DFT results

Formula, Case, Theory, Remark, "avg. ICOHP (Mo–Mo back bonds, intact), before modification, surface Mo binding 1 added N [eV]", "Mean ICOHP per intact Mo–Mo back bond in the modified surface, surface Mo carrying 1 added N [eV]"
initially clean Mo(110) after adsorption of 14.3 N atoms per nm², "periodic surface cell, 0.84 nm² in area", r2SCAN+rVV10, "a rebuilt layer, which a real surface needn't reach; from a provisional projection", -2.03, -1.85